First-principles data

1. vanadium mononitride in P-6m2, vacancy-assisted tungsten migration, replacing vanadium, with a vanadium-site vacancy as its partner: r²SCAN (remark: not checked against measurements) solute-vacancy binding energy (positive if they attract) 0.51 eV
2. dissociative splitting of Si2(ads) to 2 Si(ads) over Al-terminated Al3Ta (110): r²SCAN+rVV10//rev-vdW-DF2 (remark: not checked against measurements) reaction energy (each species adsorbed separately) 0.69 eV
3. amorphous InGaZnO_x (In/Ga/Zn molar ratio 10/1/1), In atom (bonded to 5 O; 2.59 Å from the defect) at interstitial H (charge -1; as a hydroxyl; nearest metals In at 2.6 Å, In at 2.6 Å, In at 2.6 Å, In at 2.7 Å and In at 3.4 Å): LAK on r²SCAN geometries (remark: such values missed their lab check, which had only other elements; a learned potential made the glass; it may ionize in a larger cell; metals trap two of the electrons, and in HSE06 such forms are almost never as stable as charge +1) quadrupole coupling C_Q of ¹¹⁵In 216 MHz
4. the aqueous equilibrium [Al(H2O)6]³⁺ + C2H4O7P2⁴⁻ ⇌ [Al(C2H5O7P2)(OH)(H2O)3]⁻ + 2 H2O, ligand, in any protonation state: 1-hydroxyethane-1,1-diphosphonate: ωB97M-V/SMD//B3LYP-D4 with no outer waters (remark: this method missed its lab check; the method's mean absolute error on like measurements is 8.1 log units) log10 of the binding constant at 25 °C 49.0, standard Gibbs energy of reaction at 25 °C -280.0 kJ/mol